Calculated properties

haydeeite (Cu3Mg(OH)6Cl2)
functional: r2SCAN+U+rVV10
E_form: -1.25 eV per atom

BaAu5 (space group P6/mmm, no. 191)
functional: r2SCAN
E_form: -0.49 eV per atom

Ba2P (space group R-3m)
functional: r2SCAN+rVV10
E_form: -1.03 eV per atom

Ti16Ta16CuC15N16 (space group R3m), no spin
functional: r2SCAN
E_form: -1.17 eV per atom

YMnBi2 (space group P6_3/mmc, no. 194)
functional: r2SCAN
E_form: -0.52 eV per atom

Co16MoO4(TeO6)4(TeO3)3 (space group P1, no. 1)
functional: r2SCAN+U+rVV10
E_form: -1.29 eV per atom

ReAg6Al2 (space group I4/mmm, no. 139)
functional: PBEsol
E_form: -0.04 eV per atom

Nb16Sn5C12 (space group P-6m2)
functional: r2SCAN
E_form: -0.55 eV per atom

Ti6Fe5In2 (space group R-3m, no. 166)
functional: r2SCAN
E_form: -0.12 eV per atom

CaIn2O4 (space group P4_122, no. 91)
functional: r2SCAN
E_form: -2.21 eV per atom

CsAl3Sb2Te2 (space group P4_2/mmc, no. 131)
functional: HSE06+D3
E_form: -0.54 eV per atom

Cd(HF)F2·H2O (space group Cmc2_1, no. 36)
functional: HSE06+D3
E_form: -1.68 eV per atom

Cu6AuO8 (space group P2/m, no. 10)
functional: r2SCAN
E_form: -0.61 eV per atom

Cu3Sb (space group P-3, no. 147)
functional: r2SCAN
E_form: 0.11 eV per atom
experimental value: Cu3Sb (phase not stated): formation enthalpy = -2.5 kcal/mol (298 K)

sulphotsumoite (Bi3Te2S)
functional: r2SCAN+rVV10
E_form: -0.23 eV per atom

MnU2N4 (space group I4/mmm, no. 139)
functional: r2SCAN
E_form: -1.38 eV per atom

SnSi2O6 (space group C2, no. 5)
functional: r2SCAN
E_form: -2.49 eV per atom

Ir4Cu2Ga9 (space group P31m, no. 157), spin polarization neglected
functional: r2SCAN
E_form: -0.39 eV per atom

AcGaO3 (space group Pm-3m, no. 221)
functional: r2SCAN
E_form: -2.96 eV per atom

RhPtBi2 (space group P-3m1)
functional: OFR2
E_form: -0.22 eV per atom

Fe8SiO3(PO4)(P2O7)3 (space group P1, no. 1)
functional: r2SCAN+U
E_form: -2.25 eV per atom

Si39C41 (space group Cm)
functional: HSE06
E_form: -0.23 eV per atom

Ru3In2Sb5 (space group I4/mmm, no. 139)
functional: r2SCAN+rVV10
E_form: -0.20 eV per atom

AlSb3 (space group P63mc)
functional: r2SCAN+rVV10
E_form: 0.07 eV per atom

Hf4TlC2Bi3 (space group Amm2, no. 38)
functional: r2SCAN
E_form: -0.54 eV per atom

W3B2C2 (space group P-6m2)
functional: r2SCAN
E_form: -0.11 eV per atom

LiBaAs (space group P-6m2, no. 187)
functional: r2SCAN
E_form: -1.14 eV per atom

In2HfO5 (space group Cmcm, no. 63)
functional: r2SCAN
E_form: -2.51 eV per atom

CsMgAlH6 (space group Imma, no. 74)
functional: r2SCAN
E_form: -0.29 eV per atom

Ti2PdHg (space group P4/nmm, no. 129)
functional: r2SCAN
E_form: -0.31 eV per atom

Ta2WMo2O14 (space group P-1, no. 2)
functional: r2SCAN+rVV10
E_form: -2.50 eV per atom

Ni2Pt7 (space group I4/mmm, no. 139)
functional: r2SCAN
E_form: -0.08 eV per atom